DFT results

Fd-3m germanium host with boron impurities at 3.12% occupancy of the Ge site (1.4×10²¹ cm⁻³), periodic dopants in charge state q = 0, undoped lattice parameters from r2SCAN / DFT-r2SCAN (remark: not checked against measurements) / calculated bandgap variation arising from impurity-induced lattice strain alone: 0.100 eV